{"formula": "amorphous Hf82La13Sr5 oxide", "xc": "r2SCAN+rVV10", "remark": "a learned potential made the glass", "density [g/cm3]": 8.694, "modulus of elasticity [GPa]": 132, "average cation coordination": 6.53, "mean bond length [angstrom]": 2.192, "formation energy per atom [eV/atom]": -3.73}
{"formula": "amorphous Nb67Ti25W8 oxide", "xc": "r2SCAN+rVV10", "remark": "a learned potential made the glass", "density [g/cm3]": 4.464, "modulus of elasticity [GPa]": 82.7, "average cation coordination": 5.57, "mean bond length [angstrom]": 1.945, "formation energy per atom [eV/atom]": -2.89}
{"formula": "a-Zr₀.₅₅Al₀.₂₇Ni₀.₁₈", "xc": "DFT-r2SCAN", "remark": "a learned potential made the glass", "density [g/cm3]": 5.992, "mean number of nearest neighbours": 12.2, "mean bond length [angstrom]": 2.985, "formation energy per atom [eV/atom]": -0.310}
{"formula": "non-crystalline Sb₀.₄Te₀.₂₄S₀.₃₆", "xc": "r2SCAN+rVV10", "remark": "a learned potential made the glass", "density [g/cm3]": 4.884, "modulus of elasticity [GPa]": 19.1, "mean number of nearest neighbours": 2.53, "mean bond length [angstrom]": 2.659, "formation energy per atom [eV/atom]": -0.128}
{"formula": "non-crystalline Ta₀.₈₉La₀.₁₁O₂.₃₉", "xc": "r2SCAN+rVV10", "remark": "a learned potential made the glass", "density [g/cm3]": 7.321, "modulus of elasticity [GPa]": 86.2, "average cation coordination": 5.91, "mean bond length [angstrom]": 2.040, "formation energy per atom [eV/atom]": -3.10}
{"formula": "non-crystalline SiAlOxNy (Si:Al = 70:30, O:N = 33:67)", "xc": "r2SCAN+rVV10", "remark": "a learned potential made the glass", "density [g/cm3]": 2.951, "modulus of elasticity [GPa]": 200, "average cation coordination": 4.04, "mean bond length [angstrom]": 1.755, "formation energy per atom [eV/atom]": -1.71}
{"formula": "non-crystalline Si₀.₁₆Te₀.₅₂Se₀.₃₂", "xc": "r2SCAN+rVV10", "remark": "a learned potential made the glass", "density [g/cm3]": 4.640, "modulus of elasticity [GPa]": 15.0, "mean number of nearest neighbours": 2.38, "mean bond length [angstrom]": 2.527, "formation energy per atom [eV/atom]": -0.101}
{"formula": "non-crystalline Zr₀.₈Hf₀.₁₂Ta₀.₀₈O₂.₀₄", "xc": "r2SCAN+rVV10", "remark": "a learned potential made the glass", "density [g/cm3]": 6.312, "modulus of elasticity [GPa]": 137, "average cation coordination": 6.56, "mean bond length [angstrom]": 2.124, "formation energy per atom [eV/atom]": -3.61}
{"formula": "a-Co₀.₅Ni₀.₁₅B₀.₃₅", "xc": "DFT-r2SCAN", "remark": "a learned potential made the glass", "density [g/cm3]": 7.909, "mean number of nearest neighbours": 11.8, "mean bond length [angstrom]": 2.316, "formation energy per atom [eV/atom]": -0.0548}
{"formula": "a-Fe₀.₆₄Ni₀.₂₄P₀.₁₂", "xc": "DFT-r2SCAN", "remark": "a learned potential made the glass", "density [g/cm3]": 7.611, "mean number of nearest neighbours": 12.3, "mean bond length [angstrom]": 2.543, "formation energy per atom [eV/atom]": -0.0569}
{"formula": "a-Co₀.₇₉Nb₀.₀₉B₀.₁₂", "xc": "DFT-r2SCAN", "remark": "a learned potential made the glass", "density [g/cm3]": 8.590, "mean number of nearest neighbours": 12.2, "mean bond length [angstrom]": 2.481, "formation energy per atom [eV/atom]": 0.0550}
{"formula": "non-crystalline Nb₀.₇Ge₀.₁₇Ti₀.₁₃O₂.₃₅", "xc": "r2SCAN+rVV10", "remark": "a learned potential made the glass", "density [g/cm3]": 4.086, "modulus of elasticity [GPa]": 66.7, "average cation coordination": 5.23, "mean bond length [angstrom]": 1.911, "formation energy per atom [eV/atom]": -2.71}
{"formula": "non-crystalline La₀.₄₁Al₀.₂₈Hf₀.₁₇Si₀.₁₄O₁.₆₅₅", "xc": "r2SCAN+rVV10", "remark": "a learned potential made the glass", "density [g/cm3]": 5.641, "modulus of elasticity [GPa]": 102, "average cation coordination": 5.74, "mean bond length [angstrom]": 2.203, "formation energy per atom [eV/atom]": -3.54}
{"formula": "non-crystalline SiOxNy (O:N = 51:49)", "xc": "r2SCAN+rVV10", "remark": "a learned potential made the glass", "density [g/cm3]": 2.677, "modulus of elasticity [GPa]": 155, "average cation coordination": 4.00, "mean bond length [angstrom]": 1.692, "formation energy per atom [eV/atom]": -1.90}
{"formula": "amorphous Sb11Ge10Se79", "xc": "r2SCAN+rVV10", "remark": "a learned potential made the glass", "density [g/cm3]": 4.469, "modulus of elasticity [GPa]": 13.9, "mean number of nearest neighbours": 2.34, "mean bond length [angstrom]": 2.449, "formation energy per atom [eV/atom]": -0.0694}
{"formula": "non-crystalline Ge₀.₃₆As₀.₂₉Se₀.₃₅", "xc": "r2SCAN+rVV10", "remark": "a learned potential made the glass", "density [g/cm3]": 4.768, "modulus of elasticity [GPa]": 31.2, "mean number of nearest neighbours": 3.01, "mean bond length [angstrom]": 2.458, "formation energy per atom [eV/atom]": -0.0485}